When NbTiO4 (Pnc2, orthorhombic) is calculated with GGA-PBEsol, the lattice constant a is 5.027 Å, the cell length b is 4.662 Å, the lattice parameter c is 5.588 Å, the mass per unit volume is 5.193 g/cm³, the mean nearest-neighbor separation is 1.937 Å and the minimum nearest-neighbour distance is 1.928 Å.
When substitutional Zr on the Al site (6-fold site) in Al4YN5 (C2/m, monoclinic) (1/24 substitution) is calculated with r²SCAN, the lattice constant a is 9.828 Å, the cell length b is 2.969 Å, the lattice parameter c is 7.673 Å, the average bond length at the dopant site (6 nearest neighbors) is 2.198 Å and the relative change in volume per atom is 1.784 %.
We ran GGA-PBEsol on substitutional Na on the Ba site in MnTiBa2O6 (Fm-3m, cubic) (1/8 substitution) (remark: not the ground state) and found that its lattice constant a is 7.814 Å, its average bond length at the dopant site (12 nearest neighbors) is 2.754 Å and its relative change in volume per atom is -0.820 %.
When substitutional Si on the Sb site (site 6 of 6) in AlGa5Sb6 (P3m1, trigonal) (1/18 substitution) is calculated with r²SCAN, the lattice constant a is 4.322 Å, the lattice parameter c is 21.13 Å, the average bond length at the dopant site (4 nearest neighbors) is 2.429 Å and the relative change in volume per atom is -1.580 %.
When anatase-type SnO2 (I41/amd) is calculated with GGA-PBEsol, the lattice constant a is 4.020 Å and the lattice parameter c is 10.28 Å.
We ran GGA-PBEsol on FeNaO2 (C2/m, monoclinic) and found that its lattice constant a is 5.357 Å, its cell length b is 2.930 Å and its lattice parameter c is 5.590 Å.
We ran GGA-PBEsol on GaMoMg14 (Amm2, orthorhombic) and found that its lattice constant a is 10.07 Å, its cell length b is 6.112 Å and its lattice parameter c is 10.76 Å.
We ran GGA-PBEsol on substitutional Bi on the Ge site (site 1 of 3) in SnSi2Ge3 (P3m1, trigonal) (1/12 substitution) and found that its lattice constant a is 4.101 Å, its lattice parameter c is 10.05 Å, its average bond length at the dopant site (4 nearest neighbors) is 2.722 Å and its relative change in volume per atom is 3.075 %.
We ran GGA-PBE on Ge5SnN8 (Pm, monoclinic) and found that its lattice constant a is 8.198 Å, its cell length b is 3.170 Å and its lattice parameter c is 8.283 Å.
We ran GGA-PBE on substitutional Co on the Ni site (next to 1 Ag, 3 Cu, 6 Ni and 4 Sn) in Sn2CuAgNi4 (R-3m, rhombohedral) (6.25% Co doping, in-plane biaxial strain of +1.6%, (0001) orientation (pseudocubic {111})) and found that its lattice constant a is 4.370 Å, its lattice parameter c is 20.97 Å, its average bond length at the dopant site (14 nearest neighbors) is 2.810 Å and its relative change in volume per atom is -0.034 %.
We ran LDA on P substituting for Si (site 1 of 3) in Sn2Pb3Si3 (P3m1) (16.7% P) and found that its lattice constant a is 4.403 Å, its lattice parameter c is 14.26 Å, its average bond length at the dopant site (4 nearest neighbors) is 2.591 Å and its relative change in volume per atom is 0.601 %.
When substitutional Mn on the Fe site in Ni2CoFeB4 (Pm, monoclinic) (1/4 substitution) is calculated with LDA, the lattice constant a is 3.864 Å, the cell length b is 2.980 Å, the lattice parameter c is 5.216 Å, the average bond length at the dopant site (7 nearest neighbors) is 2.069 Å and the relative change in volume per atom is 0.174 %.